## SiH3* on Si-terminated NbSi2(10-12) precovered by CH3* at 7.8 nm⁻², surface cell area 1.53 nm²
r2SCAN+rVV10//rev-vdW-DF2 results
remark: the same calculation in rev-vdW-DF2 missed its lab check on clean surfaces; the surface itself rearranges; the layer rearranges into a higher form than its reference, and a lower one may exist; may include a further rebuilding of the surface
formation energy referenced to gas-phase SiH4 and H2: -0.38 eV
ΔΔE_ads vs. clean surface (positive = weaker binding): 0.60 eV

## cyclo[C(CH3)CH(Si)CHCHCH]/ScSi(010), Sc/Si termination, axes c < a < b
rev-vdW-DF2 results
remark: this method missed its lab check; some starts fell apart, so it may be short-lived
formation energy relative to CH4(g), SiH4(g) and H2(g): 5.15 eV

## CH2 adsorbed on Ir(111) precovered with 1.9 (Cp) per nm², 1.61 nm² cell
RPBE//rev-vdW-DF2 results
remark: the same calculation in rev-vdW-DF2 missed its lab check on clean surfaces; an adsorbed state may be short-lived; the layer has a lower arrangement that the search missed
formation energy referenced to gas-phase CH4 and H2: 1.29 eV

## CH2 adsorbed on Si-terminated CoSi2(111) precovered with 2.7 Co per nm², surface cell area 1.12 nm²
optB88-vdW//rev-vdW-DF2 results
remark: the same calculation in rev-vdW-DF2 missed its lab check on clean surfaces
formation energy referenced to gas-phase CH4 and H2: 0.84 eV
ΔΔE_ads vs. clean surface (positive = weaker binding): 0.04 eV

## PF–MoSi2(110) adsorption system (tetragonal substrate, molybdenum/silicon surface termination)
rev-vdW-DF2 results
remark: this method missed its lab check
formation energy relative to HF(g), PH3(g) and H2(g): -1.44 eV

## SiF3 adsorbed on Si-terminated tetragonal WSi2(112) precovered with 9.6 F per nm², 1.24 nm² cell
rev-vdW-DF2 results
remark: this method missed its lab check on clean surfaces; the surface itself rearranges; the layer rearranges into a higher form than its reference, and a lower one may exist; an adsorbed state may be short-lived; may include a further rebuilding of the surface
formation energy relative to HF(g), SiH4(g) and H2(g): -3.57 eV
ΔΔE_ads vs. clean surface (positive = weaker binding): 1.08 eV

## atomic H adsorbate on the Si termination of NiSi2(111) after preadsorption of Cl to an areal density of 5.2 atoms/nm², surface cell area 1.15 nm²
r2SCAN+rVV10//rev-vdW-DF2 results
remark: the same calculation in rev-vdW-DF2 missed its lab check on clean surfaces
formation energy with H2(g) as the reference state: -0.31 eV
ΔΔE_ads vs. clean surface (positive = weaker binding): 0.10 eV

## interstitial F in amorphous In-Ga-Zn oxide (In:Ga:Zn = 3:1:1), at a site where it rests at charge -1 as a fluoride ion, with F bonded to In at 2.17 Å, In at 2.29 Å, In at 2.35 Å, Fermi level at the conduction band minimum, against ½F2
DD-PBE0 results
remark: a learned potential made the glass; not checked against measurements; one site in one model
E_form, charge state -1: -3.49 eV

## SiH2CH3 on Ni-terminated δ-Ni2Si(100) (b < a < c setting) with 13.4 Si nm⁻² preadsorbed, surface cell area 1.05 nm²
rev-vdW-DF2 results
remark: this method missed its lab check on clean surfaces; the surface itself rearranges
formation energy relative to CH4(g), SiH4(g) and H2(g): -0.76 eV
ΔΔE_ads vs. clean surface (positive = weaker binding): 0.98 eV

## V_O defect in the vicinity of the interface between Al2O3 and the In-terminated (001) surface of InP, 5.8 Å into the amorphous Al2O3 from interface 2, the lower cation-terminated (001) face of InP against Al2O3, at a site bonded to 3 Al, Fermi level at the VBM of InP, against O2 molecules
r²SCAN results
remark: one site in one model; a nearby site is lower; a lower state of another sort isn't counted; not converged with the cell's size; a lower structure may be missing; not checked against measurements
E_form(q = +2): 5.11 eV

## N on O's site in amorphous Ga-Zn oxide (Ga:Zn = 5:1), at an O site originally bonded to Ga at 1.84 Å, Ga at 1.86 Å, Ga at 2.01 Å, Fermi level at the conduction band minimum, against ½N2 and ½O2
HSE06 results
remark: a learned potential made the glass; not checked against measurements, and a related check on crystals missed; a single hole may be bound too weakly; one site in one model; may include the glass's own relaxation
E_form, charge state 0: 4.56 eV

## N(CH3)2 adsorbed on Ru/Si-terminated CsCl-type RuSi(110) precovered with 14.4 Si per nm², surface cell area 0.97 nm²
RPBE//rev-vdW-DF2 results
remark: the same calculation in rev-vdW-DF2 missed its lab check on clean surfaces; the surface itself rearranges
formation energy relative to CH4(g), NH3(g) and H2(g): 1.83 eV
ΔΔE_ads vs. clean surface (positive = weaker binding): -0.85 eV

## CH2CHCH adsorbed on (110)-oriented, Al/Rh-terminated RhAl after prior adsorption of 3.0 I atoms per nm², surface cell area 1.01 nm²
r2SCAN+rVV10//rev-vdW-DF2 results
remark: the same calculation in rev-vdW-DF2 missed its lab check on clean surfaces
formation energy referenced to gas-phase CH4 and H2: 3.38 eV
ΔΔE_ads vs. clean surface (positive = weaker binding): -0.07 eV

## S_O near the a-HfO2/monolayer MoS2 interface, 0.9 Å into the amorphous HfO2 from interface 2, at a site bonded to 3 Hf, Fermi level at the VBM of monolayer MoS2, against orthorhombic S8 and O2 molecules
HSE06+D3(BJ) results
remark: one site in one model; includes a wider rearrangement of the stack; not converged with the cell's size; an unsure charge correction; not checked against measurements
E_form(q = +6): -6.69 eV

## H_i in the interfacial region of Al2O3 on Ge(001), 5.8 Å into the amorphous Al2O3 from interface 2, the lower (001) face of Ge against Al2O3, bonded to 1 O at charge +1, bonded to 2 Al at charge -1, Fermi level at the VBM of Ge, against H2 molecules
HSE06 results
remark: one site in one model; its depth differs with its charge; not checked against measurements
E_form(q = -1): 2.26 eV

## CH3CH(CH3)NC(CH3)N adsorbed on Al/Cu-terminated θ-CuAl2(101)
rev-vdW-DF2 results
remark: this method missed its lab check
formation energy relative to CH4(g), NH3(g) and H2(g): 3.16 eV

## Cl interstitial in 2:2:1 (In:Ga:Zn) amorphous In-Ga-Zn oxide, at a site where it rests at charge -1 as a chloride ion, with Cl bonded to In at 2.54 Å, Fermi level at the conduction band minimum, against ½Cl2
DD-PBE0 results
remark: a learned potential made the glass; not checked against measurements; one site in one model; includes a lasting rearrangement of the glass
E_form, charge state -1: -1.87 eV

## AlO adsorbate on the Al/Ru-terminated RuAl(110) facet
r2SCAN+rVV10//rev-vdW-DF2 results
remark: the same calculation in rev-vdW-DF2 missed its lab check; the slab's lower magnetic state isn't used
formation energy relative to Al(s), H2O(g) and H2(g): -1.47 eV

## near-interface In_As in the HfO2/In-terminated InAs(001) system, 1.1 Å into the InAs from interface 2, the lower cation-terminated (001) face of InAs against HfO2, at a site bonded to 4 In, Fermi level at the VBM of InAs, against tetragonal In and grey As
r²SCAN results
remark: one site in one model; includes a wider rearrangement of the stack; its depth differs with its charge; not checked against measurements
E_form(q = +1): 1.84 eV

## SiH3 adsorbed on Si-terminated Mo3Si(110) precovered with 5.9 I per nm², surface cell area 1.35 nm²
rev-vdW-DF2 results
remark: this method missed its lab check on clean surfaces; an adsorbed state may be short-lived
formation energy referenced to gas-phase SiH4 and H2: 0.26 eV
ΔΔE_ads vs. clean surface (positive = weaker binding): 1.44 eV

## SiH3SiHSiH3* on Si-terminated TaSi2(10-12) precovered by CH3* at 7.9 nm⁻², surface cell area 1.53 nm²
RPBE//rev-vdW-DF2 results
remark: the same calculation in rev-vdW-DF2 missed its lab check on clean surfaces; the surface itself rearranges; the layer rearranges into a higher form than its reference, and a lower one may exist; an adsorbed state may be short-lived; the layer has a lower arrangement that the search missed
formation energy referenced to gas-phase SiH4 and H2: 1.85 eV

## an Al vacancy near the interface of pseudomorphic Al0.5Ga0.5N on GaN(0001), 6.0 Å into the Al0.5Ga0.5N from interface 2, the N face, (000-1), of GaN against Al0.5Ga0.5N, at a site bonded to 4 N, Fermi level at the VBM of GaN, against fcc Al
r²SCAN results
remark: one site in one model; the defect moves or rebonds away from this site; not converged with the cell's size; not checked against measurements
E_form(q = +4): 10.22 eV
E_form(q = +3): 9.57 eV

## MoO(acac)2(OH) adsorbed on Mo(111), acac: acetylacetonate
optB88-vdW//rev-vdW-DF2 results
remark: the same calculation in rev-vdW-DF2 missed its lab check; close to its periodic image, so may depend on the cell's size
formation energy (reference phases: Mo(s), CH4(g), H2O(g), H2(g)): 1.98 eV

## C on Si's site near the interface of SiO2 on Si(001) (model 3), 1.4 Å into the amorphous SiO2 from interface 2, at a site bonded to 4 O, Fermi level at the VBM of Si, against graphite and Si
r²SCAN results
remark: one site in one model; not checked against measurements
E_form(q = 0): 7.66 eV
E_form(q = -1): 9.67 eV

## F_O defect in a-In-Ga-Zn-O with a cation ratio of In:Ga:Zn = 2:1:1, former O site (originally Ga/Ga/Zn/In neighbors at 1.86/1.88/2.10/2.14 Å), EF at CB edge, vs. 1/2 F2 and 1/2 O2
HSE06 (relaxed in HSE06) results
remark: a learned potential made the glass; not checked against measurements; one site in one model; includes a lasting rearrangement of the glass
E_form, charge state +1: -0.26 eV

## Sn replacing In near the interface of an amorphous Al2O3 layer on amorphous In3GaZn2O8, 0.0 Å into the amorphous Al2O3 from interface 1, at a site bonded to 5 O, Fermi level at the VBM of amorphous In3GaZn2O8, against grey Sn and tetragonal In
HSE06 results
remark: one site in one model; a hybrid's energy for a metal is a doubtful reference; not checked against measurements
E_form(q = +1): -2.23 eV

## H_i near the o-HfO2(100)/a-SiO2 interface, 1.9 Å into the amorphous SiO2 from interface 1, bonded to 1 O at charge +1, bonded to 1 Si at charge -1, Fermi level at the VBM of orthorhombic HfO2, against H2 molecules
HSE06 results
remark: one site in one model; the H stays a proton, with its electrons on the stack's own atoms; not checked against measurements
E_form(q = 0): 1.75 eV

## CH2 on the (001) face of Al/Cu-terminated η2-CuAl in the b < c < a setting
r2SCAN+rVV10//rev-vdW-DF2 results
remark: the same calculation in rev-vdW-DF2 missed its lab check
formation energy referenced to gas-phase CH4 and H2: 0.88 eV

## C interstitial near the Al2O3/4H-SiC(0001) interface, 4.0 Å into the amorphous Al2O3 from interface 2, the C face, (000-1), of 4H-SiC against Al2O3, bonded to 1 Al + 2 O at charge +2, bonded to 5 Al at charge -4, Fermi level at the VBM of 4H-SiC, against graphite
HISS results
remark: one site in one model; includes a wider rearrangement of the stack; not converged with the cell's size; its depth differs with its charge; not checked against measurements
E_form(q = -1): 6.48 eV

## N replacing O near the interface of an amorphous Al2O3 layer on amorphous InGaZn4O7, 0.3 Å into the amorphous Al2O3 from interface 1, at a site bonded to 1 Al + 1 Ga + 2 Zn, Fermi level at the VBM of amorphous InGaZn4O7, against N2 molecules and O2 molecules
HISS results
remark: one site in one model; includes a wider rearrangement of the stack; not checked against measurements
E_form(q = 0): 4.91 eV

## O_As near the Al2O3/As-terminated In0.5Ga0.5As(001) interface, 7.3 Å into the In0.5Ga0.5As from interface 1, the upper As-terminated (001) face of In0.5Ga0.5As against Al2O3, at a site bonded to 2 Ga + 2 In, Fermi level at the VBM of In0.5Ga0.5As, against O2 molecules and grey As
HSE06 results
remark: one site in one model; not checked against measurements
E_form(q = +1): -0.90 eV
E_form(q = 0): -0.06 eV
E_form(q = -1): 0.32 eV

## near-interface hydrogen interstitial in a-SiO2/ML-MoS2, 0.4 Å into the monolayer MoS2 from interface 1, bonded to 1 O at charge +1, bonded to 1 S at charge -1, Fermi level at the VBM of monolayer MoS2, against H2 molecules
HSE06+D3(BJ) results
remark: one site in one model; not checked against measurements
E_form(q = 0): 1.49 eV
E_form(q = -1): 3.29 eV